Within HSE06, O interstitial near the amorphous La2O3/amorphous SiO2 interface (2.0 Å into the amorphous SiO2 from interface 1, bonded to 1 La + 1 O + 1 Si at charge 0, bonded to 2 Si at charge -2) (remark: one site in one model; shallow levels aren't counted; includes a wider rearrangement of the stack) is found to have a stable charge with the Fermi level at the VBM of amorphous La2O3 of 0.00 e and a stable charge with the Fermi level at the CBM of amorphous La2O3 of -2 e.

Within HISS, oxygen vacancy (V_O) close to the interface between amorphous La2O3 and amorphous HfO2 (a-HfO2 side, 0.4 Å from interface 2, local coordination 3 Hf + 1 La) (remark: one site in one model; shallow levels aren't counted; a lower structure may be missing) is found to have a stable charge with the Fermi level at the VBM of amorphous La2O3 of 2 e and a stable charge with the Fermi level at the CBM of amorphous La2O3 of -2 e.